Computed values

Q: What does PBEsol ΔSCF on r2SCAN+rVV10 geometries give for a surface W atom (bonded to H and 10 W; level with the adsorbate-free surface's top heavy atom; one of 2 alike) beside the adsorbed product of the step BH3 → BH2* + H* on bare W(110) (coverage 0.88 per nm²) (remark: its lab check passed, but had no case like this; the product may have lower forms)?
A: The W 4f7/2 BE (vs. EF, one-point calibration to experiment) is 31.19 eV and the XPS chemical shift of W 4f7/2 from the substrate component is -0.20 eV.